Calculated properties

We ran r2SCAN+rVV10 on rocksaline MgWN₂ and found that its volume is 9.6 Å³ per atom. When La3MgC [Pm-3m] is calculated with r2SCAN+rVV10, the E_form is -0.12 eV atom⁻¹. When monoclinic SbI₃Cl₆ [C2/m, no. 12] is calculated with HSEsol, the calculated minimum direct energy gap is 2.34 eV, the calculated energy gap including spin-orbit interaction is 2.18 eV, the mass per unit volume is 2.88 g/cc and the formation energy ΔEcp relative to the most competing phases is 6 meV/atom. We ran r2SCANh on monoclinic Na₈Li₃Au₅O₈ [Pm, no. 6] and found that its calculated band gap is 2.94 eV. When tetragonal Ta₂Mo₃ [I4/mmm, no. 139] (nonmagnetic calculation) is calculated with r2SCAN+rVV10, the E_form is -0.20 eV atom⁻¹. When orthorhombic BaP₂N₄ [Imm2, no. 44] is calculated with r²SCAN, the G-modulus is 97 GPa and the Young's modulus of elasticity is 236 GPa. We ran r2SCAN+U on h-lithium manganese borate and found that its magnetic moment per atom is 0.00 Bohr magnetons per atom. We ran GGA-PBE on hexagonal LiAl₂B₆ [P6/mmm, no. 191] and found that its E_form is -0.12 eV atom⁻¹. We ran r²SCAN on BaYCuS3 [Cmcm] and found that its E_form is -1.99 eV atom⁻¹. When SrCo2O3 [Cmc21] is calculated with r2SCAN+U, the largest atom-resolved magnetic moment is 2.44 Bohr magnetons, the magnetization is 0.00 T and the E(lowest non-FM order) − E(FM) is -43 meV per magnetic atom. We ran r²SCAN on tetragonal Mg₃TeS₂ [P4₂/mnm, no. 136] and found that its mass per unit volume is 2.71 g/cc, its formation energy ΔEcp relative to the most competing phases is 68 meV/atom and its E_coh per atom is 3.62 eV atom⁻¹. We ran r²SCAN on orthorhombic PtSnSe [Pca2₁, no. 29] and found that its mass per unit volume is 10.35 g/cc, its formation energy ΔEcp relative to the most competing phases is -115 meV/atom and its E_coh per atom is 4.46 eV atom⁻¹. We ran r²SCAN on hexagonal Sc₂Al [P6₃/mmc, no. 194] and found that its formation energy ΔEcp relative to the most competing phases is -19 meV/atom and its density of states at the Fermi level is 0.91 per eV per atom. When rhombohedral cadmium metagermanate [R32, no. 155] is calculated with r²SCAN, the mass per unit volume is 3.34 g/cc and the E_coh per atom is 4.12 eV atom⁻¹. In experiments on CdGeO3 (diopside type, C2/c), the density is 5.7 g/cm³ (direct density measurement). When triclinic VIBr₂ [P1̄, no. 2] is calculated with r2SCAN+U+rVV10, the largest atom-resolved magnetic moment is 1.84 Bohr magnetons, the magnetization is 0.00 T and the E(lowest non-FM order) − E(FM) is -24.5 meV per magnetic atom. We ran r²SCAN on hexagonal LiCaP [P6₃/mmc, no. 194] and found that its bulk modulus B0 is 54 GPa. We ran r2SCAN+rVV10 on TlVS3 [P63mc] and found that its E_form is -0.71 eV atom⁻¹. We ran GGA-PBE on Y2TiVO6 [P21/c] and found that its volume is 11.5 Å³ per atom. We ran r²SCAN on monoclinic TlCa₂IrO₆ [C2/m, no. 12] and found that its volume is 12.6 Å³ per atom. We ran r²SCAN on SnV3N3 [R-3c] and found that its E_form is -0.61 eV atom⁻¹. We ran r2SCAN+U on monoclinic Mn₂V₄O₁₃ [C2/m, no. 12] and found that its volume is 12.1 Å³ per atom. We ran r2SCAN+U on rhombohedral KNi₃TeO₈ [R3̄, no. 148] and found that its volume is 14.7 Å³ per atom. When orthorhombic Hf₂SnO₆ [Pnnm, no. 58] is calculated with an optimally tuned hybrid with spin-orbit coupling, the calculated band gap is 5.56 eV. When OsAl [Pm-3m] is calculated with GGA-PBE, the magnetic moment per atom is 0.00 Bohr magnetons per atom.